An O atom (bonded to 1 In, 1 Ga and 2 Zn; 3.01 Å from the defect) at an O vacancy (charge +2; the missing O was bonded to 1 In, 1 Ga and 1 Zn; nearest metals Ga at 2.3 Å, In at 2.5 Å, Zn at 2.7 Å, Ga at 2.7 Å and Ga at 3.2 Å) in amorphous InGaZnO4 was studied in r²SCAN (remark: not checked against measurements; a learned potential made the glass; without the cell's charged background, about 0.2 eV higher per unit of positive charge; with the core hole its sign may differ), where its O 1s XPS binding energy shift (initial-state approximation) referenced to the mean of all O sites in the defect-free film equals 0.35 eV and its initial-state chemical shift of the O 1s XPS binding energy from the same atom's defect-free value equals 0.23 eV. The reaction SiMe3(NMe2) → SiMe3* + NMe2* (opening one of the surface's Si-O bonds; SiMe3(NMe2) = (dimethylamino)trimethylsilane) on alpha-cristobalite SiO2(101) with 4.9 surface Si-H sites/nm² (A = 1.63 nm² per cell) was studied in r²SCAN+rVV10, where its Bader net atomic charge of the reacting O at the saddle point equals -1.66 e and its Bader net atomic charge of the reacting N at the saddle point equals -1.52 e. An interstitial K atom (K_i) in c-Si (net charge +1 per defect, number density 1 x 10^20/cm^3, scattering by free charge carriers excluded) was studied in r²SCAN + T-matrix and Boltzmann transport (remark: this method missed its lab check on dopants that give free carriers), where its phonon thermal conductivity at 300 K including only the defect's force-constant perturbation and not its mass equals 105 W/(m·K). cyclo[C(CH2CH3)(SiCl3)CHCHCHCH] adsorbed on Si-terminated IrSi(011) (axes b < a < c) was studied in detailed balance with unit sticking on optB88-vdW//rev-vdW-DF2 (remark: the same calculation in rev-vdW-DF2 missed its lab check on binding energies), where its log10(k_d/s⁻¹) for desorption at 200 °C equals 1.1, its log10(k_d/s⁻¹) for desorption at 300 °C equals 4.4 and its log10(k_d/s⁻¹) for desorption at 400 °C equals 6.6. Within r²SCAN+rVV10, a surface Si atom (bonded to 2 Si and 4 Ti, and to N of the adsorbate; level with the adsorbate-free surface's top heavy atom) beside intact adsorbed pyridine on bare (001) surface of C54-TiSi2 (adsorbed at a surface density of 0.64 × 10¹⁴ per cm²) (remark: the thin slab distorts; the surface is metastable, as it has a lower form) is found to have a length of the shortest silicon–silicon bond of 2.51 Å, a longest Si–Si bond length of 2.56 Å, a Si-Ti bond length (min) of 2.56 Å, a distance from Si to its farthest bonded Ti neighbor of 2.92 Å and a Si–N bond length to the adsorbate of 1.95 Å. SiH3CH3/Mo3Si(110) (Si-terminated) was studied in rev-vdW-DF2, where its change in zero-point energy upon adsorption equals 0.01 eV, its adsorbate net charge from Bader charge analysis equals -0.31 e, its work function shift on adsorption at 1 adsorbate per 1.35 nm² equals -0.20 eV and its harmonic ν_max of the adsorbate equals 3021 cm⁻¹. Within r²SCAN-D4/SMD//B3LYP-D4, the aqueous cleavage of the Al-O bond of Al(OH)2(H2O)-OSi(OH)3 (a cluster model of a silicate of Al) by water (hydrolyzed in pure water, 3 more waters included explicitly) (remark: this method missed its lab check; the metal has fewer neighbors than in many solids, so may react far more easily than its film; the metal may hold too few waters; ωB97M-V's barriers on metals are below measured ones; forms with a further bridge, which can be much lower, were left out) is found to have a Gibbs free energy barrier at 25 °C (largest rise from the reactants or any preceding minimum) of 40.5 kJ mol⁻¹ and a log10 k (Eyring, per bond, k in s⁻¹, 25 °C, pure water) of 5.7. Within ωB97X-D3(BJ), gaseous CF3CO⁺ (singlet, cation of: trifluoroacetyl radical) is found to have a Hirshfeld atomic charge of each F of 0.03 e, a min. signed Hirshfeld charge on one C atom of 0.35 e, a maximum Hirshfeld atomic charge q_max(C) of 0.43 e and an O partial atomic charge (Hirshfeld) of 0.12 e. Within RPBE//rev-vdW-DF2, the MoO(OH)Cl2 + H → MoOCl2 + H2O reaction with all species adsorbed on Mo(110) (remark: this method puts whole depositions too far uphill) is found to have a ΔE of reaction with adsorbates at infinite separation of 0.72 eV. Within HSE06+rVV10 on r²SCAN+rVV10 geometries, one Au atom on suspended single-layer 1H-WS2 with one O substituting for S on the upper side (at its adsorption site for approach from above, sheet supercell of 81 atoms) is found to have an E_HOMO − E_vac (atom side) of -5.50 eV and a LUMO energy relative to the vacuum level on the atom's side of -4.26 eV. gaseous AlCl(NHtBu)⁺ (singlet, rearranged, cation of: (tert-butylamido)chloroaluminium) was studied in ωB97X-D3(BJ), where its Al partial atomic charge (Hirshfeld) equals 0.76 e and its Cl partial atomic charge (Hirshfeld) equals -0.07 e. a neutral Ni atom interacting with a neutral Nb atom in vacuum (lowest-energy state found, zero impact parameter, as a function of c.m. collision energy) was studied in scalar-relativistic r²SCAN (remark: not checked against measurements), where its classical turning point at 1 eV equals 1.651 Å, its classical turning point at 3 eV equals 1.573 Å, its classical turning point at 10 eV equals 1.422 Å, its classical turning point at 30 eV equals 1.237 Å, its classical turning point at 100 eV equals 1.009 Å and its classical turning point at 300 eV equals 0.801 Å. The reaction Al(CH3)3(g) + H* → Al(CH3)2* + CH4(g) (exchange with a surface group; the molecule's C atom bonds to the surface group's H atom, and the rest of the molecule stays on the surface) at a surface P atom on H-covered In0.5Ga0.5P(001)-2×2 (each dimer carrying one hydrogen atom, supercell area 1.28 nm²) was studied in r²SCAN+rVV10 (remark: not checked against measurements; one random arrangement of the alloy), where its adsorption energy prior to reaction, negative for binding equals -1.15 eV, its reaction energy from separated reactants to separated products equals -0.94 eV, its product-complex energy relative to the separated reactants (products adsorbed, not yet desorbed) equals -1.21 eV and its desorption energy of the gas-phase product equals 0.27 eV. Within B2GP-PLYP-D3(BJ)//ωB97X-D3(BJ), the gas-phase dissociative electron attachment e⁻ + GaH(NH3) → GaH⁻ + NH3 (remark: not checked against measurements) is found to have a minimum energy thermochemically required for the reaction at 0 K of 0.33 eV. An In atom (neighbours O at 2.11, 2.12, 2.15 and 2.19 Å; H at 1.80 Å; nearest metal Zn at 3.00 Å; 1.8 Å from the defect) at interstitial H (charge -1; as H on metal; nearest metals In at 1.8 Å, Zn at 2.0 Å, In at 2.8 Å, Ga at 2.9 Å and Zn at 3.2 Å) in a-InGaZnO (In:Ga:Zn = 1:3:2) was studied in HSE06 on r²SCAN geometries (remark: such values missed their lab check, which had only other elements; a learned potential made the glass; usually not the lowest form at this charge), where its ¹¹⁵In quadrupolar coupling constant C_Q equals -83 MHz and its asymmetry parameter η of the electric field gradient tensor equals 0.79. Hf_Zn-H complex near the a-HfO2/a-InGaZn4O7 interface (z = 2.1 Å into amorphous InGaZn4O7, with z = 0 at interface 1) was studied in HSE06 (remark: one site in one model; shallow levels aren't counted), where its only stable charge state within the gap of amorphous InGaZn4O7 equals 3 e. Substitutional Mn on the Ga site at the (111) extrinsic stacking fault in AsGa (F-43m, no. 216) (net charge -1 e) was studied in PBEsol on rescaled r²SCAN geometries (VASP) (remark: not checked against measurements; uncertain by about 0.005 eV from the potential step across the fault), where its dopant segregation energy at the site closest to the fault plane, taken from the side of the polar fault with the lower dopant energy, negative values meaning segregation is favored equals 0.007 eV and its dopant segregation energy at the most favorable site near the fault, taken from the side of the polar fault with the lower dopant energy, negative values meaning segregation is favored equals -0.015 eV. the aqueous cleavage of the Si-N bond of Si(OH)3-NH2 (a cluster model of silicon nitride) by NH2OH (by its O) (3 additional explicit water molecules, 1 M etchant, associative mechanism) was studied in r²SCAN-D4/SMD//B3LYP-D4 (remark: this method missed its lab check; the change with temperature is unreliable; ωB97M-V's Si-N barriers are far below those from measured etch rates), where its log10 of the per-bond transition state theory rate in s⁻¹ at 80 °C in 1 M etchant equals 5.8. Within harmonic transition-state theory on rev-vdW-DF2, the splitting of adsorbed SiICH3 into adsorbed SiCH3 and one iodine adatom on the silicon-terminated (10-11) plane of hexagonal MoSi2 (remark: this method missed its lab check on barriers; the surface itself rearranges) is found to have a log₁₀(k_−1/s⁻¹), reverse step, per site with θ = 1 for each reacting adsorbate, T = 300 °C of 4.9. Within r²SCAN, an In atom (bonded to 6 O; 3.29 Å from the defect) at interstitial H (charge -1; as H on metal; nearest metals Zn at 1.7 Å, In at 2.0 Å, Zn at 2.7 Å, In at 2.8 Å and In at 3.2 Å) in a-InZnO (In:Zn = 2:1) (remark: such values missed their lab check, which had only other elements; a learned potential made the glass; usually not the lowest form at this charge) is found to have a ¹¹⁵In quadrupolar coupling constant C_Q of 111 MHz and an asymmetry parameter η of the electric field gradient tensor of 0.47. A full inhibitor layer of 1-octanethiol (bound by OctSH + NH2* → C8H17S* + NH3) on amorphous Si3N4 surface with 4.3 NH2 nm⁻² and 4.3 NH nm⁻² (1.16 nm² slab cell, inhibitor loading 3.4 molecules/nm²) was studied in r²SCAN+rVV10 (remark: this method missed its lab check on layers' densities and losses; one patch of a glass that a learned potential made; the slab has a lower form; this layer may not form), where its mean reaction energy per molecule equals -0.49 eV and its reaction energy for re-adsorption of the most weakly bound molecule equals -0.50 eV. the gas-phase dissociative ionization e⁻ + SnMeCl2 → SnMeCl + Cl⁺ + 2 e⁻ was studied in ωB97M-V//ωB97X-D3(BJ) (remark: not checked against measurements), where its minimum energy thermochemically required for the reaction at 0 K equals 15.50 eV. The reaction HfI4 → HfI4* (between the inhibitors) at a full inhibitor layer of ethanol (bound by EtOH → C2H5O* + ½ H2; 5.7 per nm²), less one molecule per cell, on clean (0001) surface of ruthenium (cell footprint 1.57 nm², gas pressure set to 10 Pa) was studied in transition-state theory on r²SCAN+rVV10 (remark: not checked against measurements; from a constrained structure, not a true saddle; the inhibitors move aside, over an unknown barrier; the top may be a constrained point on the way into the layer; with estimated vibrations), where its Arrhenius activation energy of the reaction from the adsorbed state at 250 °C equals 0.01 eV, its log₁₀ of the Arrhenius prefactor for the surface reaction starting from the adsorbed state, in s⁻¹, at 250 °C equals 12.1, its log10 of the forward rate constant from the adsorbed state (s⁻¹) at 250 °C equals 11.9, its log10 of the backward rate constant (s⁻¹) at 250 °C equals -18.4 and its log10 of the fraction of impinging molecules that react at 250 °C equals -2.3. the reaction CH2CHCHCHCHCHCC* → CHCHCHCC* + CH2CHCH* on Cu(111) was studied in harmonic transition-state theory on RPBE//rev-vdW-DF2, where its log10 of the rate constant of the forward reaction in s⁻¹ at 200 °C equals -7.0, its log10 of the rate constant of the forward reaction in s⁻¹ at 300 °C equals -3.6, its log10 of the rate constant of the forward reaction in s⁻¹ at 400 °C equals -1.2 and its log₁₀(k_−1/s⁻¹), reverse step, per site with θ = 1 for each reacting adsorbate, T = 300 °C equals 8.6. anatase TiO2 with 1 Al for Ti and 1 Cl for O in 8 formula units (lowest arrangement found, stress-free, space group P1, the ideal anatase cell's axes a ≤ b) was studied in PBEsol on r²SCAN+rVV10 geometries (remark: not checked against measurements), where its mean O Born charge Z* parallel to a equals -3.13 e, its mean Born effective charge Z*_bb of O equals -2.72 e, its Born effective charge along c averaged over all O ions equals -2.69 e, its mean Cl Born charge Z* parallel to a equals -0.35 e, its mean Born effective charge Z*_bb of Cl equals -1.72 e and its Born effective charge along c averaged over all Cl ions equals -1.26 e. Within HSE06 ΔSCF on r²SCAN+rVV10 geometries, an N atom (bonded to 2 C and Si; accepting an H bond from O) of intact adsorbed SiMe2(NMe2)2 on hydroxylated monoclinic HfO2(-111), with 2.3 terminal OH and 2.3 bridging OH per nm² (coverage 0.76 per nm²) (remark: not checked against measurements) is found to have a N 1s CLS (ref.: N bonded to 2 C and 1 Si in BDMADMS gas) of 0.16 eV. Within HSE06 on r²SCAN geometries, an In atom (bonded to 6 O at 2.16 to 2.28 Å) in a-InGaZnO (In:Ga:Zn = 5:1:3) (pristine, quenched model 1) (remark: such values missed their lab check, which had only other elements; a learned potential made the glass) is found to have a ¹¹⁵In quadrupolar coupling constant C_Q of -151 MHz. the wet-etch step in which aqueous HF2⁻ cleaves the Ge-H bond of the Ge cluster model GeH(GeH3)(OH)-H (microsolvated by 3 extra waters, 1 mol/L etchant, associative route, not the most favorable path found) was studied in LC-ωPBE-D3(BJ)/SMD//B3LYP-D4 (remark: this method missed its lab check; rough, as a constrained structure stands in for a saddle; ωB97M-V's barriers for Ge and SiGe are far above those from measured etch rates), where its Gibbs free energy barrier at 25 °C (largest rise from the reactants or any preceding minimum) equals 127.0 kJ mol⁻¹. Within transition-state theory on r²SCAN+rVV10 (no better than guessing on published processes), the initial uptake of MoCl5 after the inhibitor benzenethiol (100 Pa; a full layer wherever it stays) on adsorbate-free W(110) against non-crystalline Si3N4 with 4.3 NH2 and 4.3 NH per square nanometre (10 Pa precursor partial pressure) (remark: this method missed its lab check on sticking probabilities; first steps on ideal surfaces, not a film's selectivity; one patch of a glass that a learned potential made; the limits are for a further step that takes 1 s or no time; the slab has a lower form; this approach missed its lab check on selectivity; uptake on Si3N4 may be too high; uptake on W(110) is rough) is found to have a lower limit of log10 r_uptake(W(110)) − log10 r_uptake(Si3N4) at 400 °C of -1.6, a lower limit of log10 r_uptake(W(110)) − log10 r_uptake(Si3N4) at 550 °C of 6.6, an upper bound for the uptake rate on W(110) relative to that on Si3N4, as log10, at 400 °C of 0.1 and an upper bound for the uptake rate on W(110) relative to that on Si3N4, as log10, at 550 °C of 19.2. the gas-phase dissociative ionization e⁻ + In(CH2SiMe3)Cl2 → In(CH2SiMe3)Cl + Cl⁺ + 2 e⁻ was studied in B2GP-PLYP-D3(BJ)//ωB97X-D3(BJ) (remark: not checked against measurements), where its minimum energy thermochemically required for the reaction at 0 K equals 16.75 eV. yttrium-doped wurtzite AlN (8.33% of cation sites) with dopants only in alternate basal planes (no external stress, supercell composition Al44Y4N48) was studied in r²SCAN+rVV10, where its mean Born effective charge of aluminum at right angles to the c axis equals 2.56 e, its Z*_33(Al), mean, with axis 3 along c equals 2.68 e, its mean Born effective charge of yttrium at right angles to the c axis equals 3.23 e, its Z*_33(Y), mean, with axis 3 along c equals 3.35 e, its mean Born effective charge of nitrogen at right angles to the c axis equals -2.61 e and its Z*_33(N), mean, with axis 3 along c equals -2.73 e. the gas-phase addition of H2 to MoOCl4 to form MoH(OH)Cl4 was studied in CCSD(T)//ωB97X-D3(BJ) (remark: not checked against measurements), where its 298 K reaction enthalpy equals 81.0 kJ mol⁻¹.